With r²SCAN, we obtain for La6AgAl5 (space group Cmmm) a formation energy of -0.3 eV/atom.
With r²SCAN, we obtain for Sc10Ga3Te3 (space group P-62m) a formation energy of -0.8 eV/atom.
Calculations on TmNiGa4 (space group Cmcm) with r²SCAN yield a formation energy of -0.6 eV/atom.
Calculations on Mg2RuGa3 (space group P63/mmc) with r²SCAN yield a formation energy of -0.3 eV/atom.
Calculations on Li3DyHo2Te6 (space group C2/m) with r²SCAN+rVV10 yield a formation energy of -1.5 eV/atom.
Calculations on Zr6RuRh (space group I4/mmm) with r²SCAN yield a formation energy of -0.4 eV/atom.
Calculations on K2PrInI6 (space group R3) with r²SCAN+rVV10 yield a formation energy of -1.4 eV/atom.
With r²SCAN, we obtain for FrOH·H2O (space group Cmc21) a formation energy of -1.3 eV/atom.
With r²SCAN, we obtain for YbPtIn (space group P-62m) a formation energy of -1.0 eV/atom.
Calculations on CaMg4Ir (space group Pmma) with r²SCAN yield a formation energy of -0.3 eV/atom.
With r²SCAN+rVV10, we obtain for C12H16OSe2 (space group P-1) a formation energy of -0.1 eV/atom.
Calculations on YMg2CBi (space group P4/mmm) with r²SCAN yield a formation energy of -0.4 eV/atom.
Calculations on CrPd5Sb (space group P4/mmm) with r²SCAN yield a formation energy of -0.3 eV/atom.
With r²SCAN+rVV10, we obtain for C4H2N5O6Rb (space group Pc) a formation energy of -0.4 eV/atom.
Calculations on TlSr2NbO6 (space group P21/c) with r²SCAN yield a formation energy of -2.6 eV/atom.
Calculations on Cu14AuGe (space group Amm2) with r²SCAN yield a formation energy of 0.0 eV/atom.
Calculations on ZrTi2C2 (space group R-3m) with r²SCAN yield a formation energy of -0.8 eV/atom.
Calculations on Zn2CoPoO6 (space group C2/c) with r²SCAN+U yield a formation energy of -1.3 eV/atom.
With r²SCAN+rVV10, we obtain for Sc3In2Te6 (space group C2/m) a formation energy of -1.1 eV/atom.
With r²SCAN, we obtain for V2Pt9In (space group P4/mmm) a formation energy of -0.5 eV/atom.
With r²SCAN, we obtain for YZn3As3 (space group Pnma) a formation energy of -0.6 eV/atom.
With r²SCAN, we obtain for TbAuGe (space group P63mc) a formation energy of -0.9 eV/atom.
Calculations on Mn2NbV3O12 (space group P1) with r²SCAN+U yield a formation energy of -2.4 eV/atom.
With r²SCAN, we obtain for Sc6TiSe8 (space group Fm-3m) a formation energy of -1.8 eV/atom.